Calculated properties

PBEsol run on tetragonal LuZnGa2 in P4/mmm, No. 123 finished: compression modulus = 85 GPa
PBEsol run on cubic RuCo2Ga in Fm-3m, No. 225 finished: compression modulus = 220 GPa
PET-OMat-S (machine-learned potential) run on TaNb3AsN3 in Pmm2 finished: compression modulus = 241 GPa
PET-OMAD-S (machine-learned potential) run on tetragonal Cs3RbSe2 in P-4m2, No. 115 finished: compression modulus = 14 GPa
PBEsol run on tetragonal Ni6SiAs in P4/mmm, No. 123 finished: compression modulus = 225 GPa
SevenNet-l3i5 (machine-learned potential) run on trigonal CaAl2SiGeO8 in P3, No. 143 finished: compression modulus = 88 GPa
HSE06 run on tetragonal SrPt2GeAl in I-4m2, No. 119 finished: compression modulus = 96 GPa
PET-OMAD-S (machine-learned potential) run on tetragonal SrMgAg in P4/nmm, No. 129 finished: compression modulus = 30 GPa
r²SCAN run on V5Si in R-3m finished: compression modulus = 191 GPa
optB88-vdW run on tetragonal Sr2SbBr in I4_1/amd, No. 141 finished: compression modulus = 28 GPa
PBEsol run on rhombohedral Sr4SnS5 in R-3m, No. 166 finished: compression modulus = 55 GPa
SevenNet-l3i5 (machine-learned potential) run on monoclinic In4N2PSb in Cm, No. 8 finished: compression modulus = 64 GPa